Computed values

* HfO$_{2}$:(Sc,Nb) in the polar Pca2₁ phase, on 12.5% and 12.5% of cation sites respectively, stress-free, one quasi-random Hf24Sc4Nb4O64 cell, uniform polarization reversal through the tetragonal structure: r²SCAN (remark: the same calculation in r2SCAN+rVV10 missed its lab check; real films switch at far lower fields) theoretical intrinsic coercivity from the steepest slope of the polarization-reversal path, forward 13.5 MV/cm, theoretical intrinsic coercivity from the steepest slope of the polarization-reversal path, backward 15.5 MV/cm